Calculated properties

Crystal & System & Method & Remark & Excess energy over the mean of the next higher and next lower charge states (positive means never the ground state) [eV] \\
\hline
non-crystalline In–Ga–Zn oxide with [In]:[Ga]:[Zn] = 1:3:6 & O vacancy (charge +1; the missing O was bonded to 2 Ga and 1 Zn; nearest metals Ga at 1.5 Å, Ga at 1.6 Å, Zn at 3.0 Å, Zn at 3.1 Å and Zn at 3.5 Å) & HSE06 & not checked against measurements; a learned potential made the glass & 0.94 \\
amorphous ternary oxide containing gallium and zinc in a mole ratio of 2 to 1 & O vacancy holding one H (charge 0; as H on metal; the missing O was bonded to 2 Ga and 1 Zn; nearest metals Ga at 1.9 Å, Ga at 2.0 Å, Zn at 2.1 Å, Ga at 2.6 Å and Zn at 3.1 Å) & HSE06 & not checked against measurements; a learned potential made the glass & 0.94 \\
non-crystalline In–Ga–Zn oxide with [In]:[Ga]:[Zn] = 1:4:1 & O vacancy holding one H (charge 0; as H on metal; the missing O was bonded to 3 Ga; nearest metals Ga at 1.8 Å, Ga at 2.0 Å, Ga at 2.3 Å, In at 2.9 Å and Zn at 3.1 Å) & HSE06 & not checked against measurements; a learned potential made the glass; the structure isn't a minimum in HSE06 & 1.19 \\
amorphous Ga-Zn oxide (Ga:Zn = 1:2) & O vacancy (charge +1; the missing O was bonded to 2 Ga and 1 Zn; nearest metals Ga at 1.7 Å, Ga at 1.7 Å, Zn at 2.2 Å, Zn at 2.7 Å and Zn at 3.6 Å) & HSE06 & not checked against measurements; a learned potential made the glass & 1.78 \\
amorphous ternary oxide containing indium and gallium in a mole ratio of 1 to 5 & O vacancy holding one H (charge 0; as H on metal; the missing O was bonded to 3 Ga; nearest metals Ga at 1.9 Å, Ga at 1.9 Å, Ga at 2.0 Å, Ga at 3.1 Å and Ga at 3.6 Å) & HSE06 & not checked against measurements; a learned potential made the glass & 0.74 \\
non-crystalline In–Ga–Zn oxide with [In]:[Ga]:[Zn] = 1:1:4 & O vacancy holding one H (charge 0; as H on metal; the missing O was bonded to 2 In and 2 Zn; nearest metals In at 1.9 Å, In at 2.2 Å, Zn at 2.3 Å, Zn at 2.5 Å and In at 3.5 Å) & HSE06 & not checked against measurements; a learned potential made the glass; it may ionize in a larger cell & 0.93 \\
non-crystalline InGaZnO4 & O vacancy (charge +1; the missing O was bonded to 2 Ga and 1 Zn; nearest metals Ga at 1.7 Å, Ga at 1.8 Å, Zn at 2.0 Å, In at 3.7 Å and Zn at 3.8 Å) & HSE06 & not checked against measurements; a learned potential made the glass & 1.09 \\
amorphous ternary oxide containing indium and gallium in a mole ratio of 1 to 1 & O vacancy (charge +1; the missing O was bonded to 2 In and 1 Ga; nearest metals In at 1.9 Å, In at 2.0 Å, Ga at 2.3 Å, Ga at 3.6 Å and Ga at 3.6 Å) & HSE06 & not checked against measurements; a learned potential made the glass & 0.16 \\
non-crystalline In–Ga–Zn oxide with [In]:[Ga]:[Zn] = 1:1:2 & O vacancy holding two H (charge +1; as two H on metals; the missing O was bonded to 1 In and 3 Zn; nearest metals Zn at 1.8 Å, Zn at 2.1 Å, In at 2.1 Å, Zn at 2.6 Å and Zn at 3.5 Å) & HSE06 & not checked against measurements; a learned potential made the glass & 2.30 \\
amorphous In-Ga-Zn oxide (In:Ga:Zn = 3:2:1) & O vacancy (charge +1; the missing O was bonded to 2 In and 1 Ga; nearest metals In at 1.8 Å, In at 2.1 Å, Ga at 2.3 Å, In at 3.0 Å and Ga at 3.4 Å) & HSE06 & not checked against measurements; a learned potential made the glass; it may ionize in a larger cell & 0.26 \\
non-crystalline In–Ga–Zn oxide with [In]:[Ga]:[Zn] = 1:2:1 & O vacancy (charge +1; the missing O was bonded to 1 In and 2 Ga; nearest metals Ga at 1.7 Å, In at 2.0 Å, Ga at 2.4 Å, Zn at 2.7 Å and Ga at 3.6 Å) & HSE06 & not checked against measurements; a learned potential made the glass & 1.38 \\
amorphous ternary oxide containing gallium and zinc in a mole ratio of 1 to 5 & O vacancy (charge +1; the missing O was bonded to 2 Ga and 1 Zn; nearest metals Ga at 1.6 Å, Zn at 1.8 Å, Ga at 2.1 Å, Zn at 3.4 Å and Zn at 3.4 Å) & HSE06 & not checked against measurements; a learned potential made the glass & 0.89 \\
amorphous Ga-Zn oxide (Ga:Zn = 1:1) & O vacancy (charge +1; the missing O was bonded to 4 Zn; nearest metals Zn at 1.9 Å, Zn at 1.9 Å, Zn at 2.1 Å, Zn at 2.8 Å and Ga at 3.3 Å) & HSE06 & not checked against measurements; a learned potential made the glass & 0.35 \\
non-crystalline In–Ga–Zn oxide with [In]:[Ga]:[Zn] = 1:3:2 & O vacancy holding one H (charge 0; as H on metal; the missing O was bonded to 2 Ga and 1 Zn; nearest metals Ga at 1.6 Å, Ga at 1.9 Å, Zn at 2.2 Å, Ga at 3.2 Å and Ga at 3.3 Å) & HSE06 & not checked against measurements; a learned potential made the glass & 0.71 \\
non-crystalline In–Ga–Zn oxide with [In]:[Ga]:[Zn] = 5:1:6 & O vacancy holding one H (charge 0; as H on metal; the missing O was bonded to 2 In and 2 Zn; nearest metals In at 1.8 Å, In at 2.0 Å, In at 2.5 Å, Zn at 2.5 Å and Zn at 2.8 Å) & HSE06 & not checked against measurements; a learned potential made the glass; it may ionize in a larger cell & 0.95 \\
non-crystalline Ga2O3 & O vacancy holding one H (charge 0; as H on metal; the missing O was bonded to 3 Ga; nearest metals Ga at 1.7 Å, Ga at 1.9 Å, Ga at 2.1 Å, Ga at 2.8 Å and Ga at 3.1 Å) & HSE06 & not checked against measurements; a learned potential made the glass & 0.28 \\